Simulation summary

## Sn2Ge2S3Te (space group Pm)
LDA results
hole mass (harmonic mean over directions): 0.344 m_e

## Al5In3P4As4 (space group P1)
r2SCAN results
hole mass (harmonic mean over directions): 0.282 m_e
energy of mixing from In2PAs and Al2PAs in the Cm structure: 15.91 meV/atom

## TiSiN2O (space group Cm)
PBE results
hole mass (harmonic mean over directions): 1.396 m_e

## SnGe2Si21 (space group Cm)
GFN1-xTB (tight binding) results
hole mass (harmonic mean over directions): 0.340 m_e
shear modulus (Hill average): 42.16 GPa
Young's modulus (Hill average): 108.0 GPa
highest zone-centre vibration of the computed cell: 451.7 cm⁻¹
energy of mixing from SnSi7 and GeSi7 in the Cm structure: -14.55 meV/atom

## Ge2SnN4 (space group P21/m)
PBE results
remark: doubtful
hole mass (harmonic mean over directions): 6.155 m_e

## 2H-WTe2 (space group P63/mmc), sheet, 1 layer
rev-vdW-DF2 results
hole mass (harmonic mean over directions): 0.423 m_e

## YNbO4 (yttrium niobate) (space group P2/c)
PBEsol results
hole mass (harmonic mean over directions): 1.713 m_e

## ordered Mg0.75Cd0.25O (space group P-43m)
RPBE results
remark: doubtful
hole mass (harmonic mean over directions): 1.536 m_e

## PbCdSe2 (space group R-3m)
PBEsol results
remark: doubtful: the gap is so narrow that the bands may be inverted
hole mass (harmonic mean over directions): 0.390 m_e

## Al3In2GaP3As3 (space group Cm)
PBEsol+D3(BJ) results
hole mass (harmonic mean over directions): 0.204 m_e

## SnPtS4 (space group C2/m), free-standing 2D crystal, 1 layer
LDA results
hole mass (harmonic mean over directions): 0.452 m_e

## W3S4Se2 (space group Cm)
GLLB-SC results
hole mass (harmonic mean over directions): 0.686 m_e

## HfZrS2Se2 (space group Cm), free-standing 2D crystal, 1 layer
r2SCAN results
hole mass (harmonic mean over directions): 0.226 m_e

## La8O4Se7S (space group P1)
PBE+D3(BJ) results
hole mass (harmonic mean over directions): 0.777 m_e

## YCl3 (yttrium(III) chloride) (space group C2/m), free-standing 2D crystal, 2 layers
rSCAN results
remark: doubtful
hole mass (harmonic mean over directions): 4.683 m_e

## ZrSi4GeN8 (space group I-4)
LAK results
remark: doubtful
hole mass (harmonic mean over directions): 2.219 m_e

## HfZrGeSi3N8 (space group Pm)
PBEsol results
remark: doubtful
hole mass (harmonic mean over directions): 1.411 m_e

## Mg2ZnCdCl8 (space group P-1)
PBE+D3(BJ) results
remark: doubtful
hole mass (harmonic mean over directions): 1.388 m_e

## Bi2Sb2Se3Te3 (space group Pm)
r2SCAN+D3(BJ) results
remark: doubtful: the gap is so narrow that the bands may be inverted
hole mass (harmonic mean over directions): 0.116 m_e

## Sn2Ge2SSe3 (space group Pm)
PBE results
hole mass (harmonic mean over directions): 0.255 m_e

## PbBr2 (lead(II) bromide) (space group P63mc)
r2SCAN+rVV10 results
remark: doubtful
hole mass (harmonic mean over directions): 0.989 m_e

## InGaS3 (space group Cc)
LDA results
remark: doubtful
hole mass (harmonic mean over directions): 0.692 m_e

## Cu3TaSeS3 (space group R3m)
r2SCAN+rVV10 results
hole mass (harmonic mean over directions): 0.744 m_e

## ordered Sc0.6Ga0.4N (space group C2/m)
PBEsol results
hole mass (harmonic mean over directions): 0.446 m_e
shear modulus (Hill average): 131.1 GPa
Young's modulus (Hill average): 325.9 GPa
Poisson's ratio (Hill average): 0.243
longitudinal speed of sound in a polycrystal: 8.440 km/s